solid Er(C11H20N2)(C11H19N2)3 (C11H20N2 has SMILES CC(C)(C)c1cc(C(C)(C)C)[nH]n1, C11H19N2 has SMILES CC(C)(C)c1cc(C(C)(C)C)[n-]n1), molecular crystal, space group P21/c, 4 formula units per primitive cell
functional: rev-vdW-DF2
mean bond length ⟨d(Er–N)⟩: 2.317 Å
closest approach of hydrogen atoms in different molecules: 2.19 Å
smallest intermolecular C–H separation: 2.78 Å
closest approach of carbon atoms in different molecules: 3.38 Å